Simulation summary

According to r2SCAN+rVV10 with HSE06 band edges, BaZnOS (010) (Cmcm) with a TiN (100) (Fm3̄m) overlayer (remark: this method failed a lab check: a barrier's change between two metals on one substrate) has a φBn of 0.258 eV and a φBp of 3.12 eV. According to r2SCAN+rVV10 with HSE06 band edges, ZnTe (100) (F4̄3m) with a TiAl₃ (001) (I4/mmm) overlayer (remark: this method failed a lab check: a barrier's change between two metals on one substrate) has a φBn of 1.62 eV and a φBp of 0.419 eV. At the r2SCAN+rVV10 with HSE06 band edges level, Fe (110) deposited on tetragonal zirconia-type ZrO₂ (101) shows a φBn of 1.72 eV. According to r2SCAN+rVV10 with HSE06 band edges, Fm-3m Cu(100) on Cmc21 Si2N2O(110) (remark: this method failed a lab check: a barrier's change between two metals on one substrate) has a φBn of 4.02 eV and a φBp of 2.63 eV.